Simulation summary

With PET-MAD-S 1.6 (machine-learned potential), we obtain for the (101̄1) surface plane of Ta₂C (P3̄1m) (10.1 Å thick film) a surface energy γ of 3.35 J/m².
Calculations on the (10-11) surface of Au2Sn3 (R-3c) (11.7 Å film) with TM (remark: doubtful: it includes the strain energy of another functional's geometry) yield a surface energy γ of 0.56 J/m².
With DFT-r2SCAN, we obtain for the (112̄0) surface plane of TlCdSbBr₆ (P312) (7.1 Å thick film) a surface energy γ of 0.09 J/m².
Calculations on the (101̄1) surface plane of Mg₂Hf₂Pt₃ (R3̄m) (7.8 Å thick film) with MACE-MPA-0 (machine-learned potential) yield a surface energy γ of 1.52 J/m².
Calculations on the (010) surface plane of Fe₂GeO₅ (Cmcm) (9.8 Å thick film) with rigid-ion Morse (force field) yield a surface energy γ of 2.53 J/m².
Calculations on the (110) surface of ScPt2In (Fm-3m) (11.5 Å film) with DFT-HSE06 (remark: doubtful: it includes the strain energy of another functional's geometry) yield a surface energy γ of 1.17 J/m².
Calculations on the (110) surface plane of Y₂ZnIn (Fm3̄m) (5.1 Å thick film) with r²SCAN+SOC yield a surface energy γ of 1.09 J/m².
Calculations on the (100) surface plane of NaO₂Cl (C2/c) (8.7 Å thick film) with DFT-HSE06 yield a surface energy γ of 0.15 J/m².
Calculations on the (110) surface plane of YAuAgAl (F4̄3m) (4.8 Å thick film) with PET-OMAD-S (machine-learned potential) yield a surface energy γ of 0.97 J/m².
Calculations on the (100) surface of BaRuIrAs2 (I-4m2) (6.1 Å film) with DFT-r2SCAN yield a surface energy γ of 1.28 J/m².
Calculations on the (112̄0) surface plane of Cd₂ZnSe₃ (P3m1) (8.4 Å thick film) with DFT-r2SCAN yield a surface energy γ of 0.33 J/m².
With MACE-MPA-0 (machine-learned potential), we obtain for the (101) surface of TiVGe (P4/nmm) (9.5 Å film) a surface energy γ of 2.42 J/m².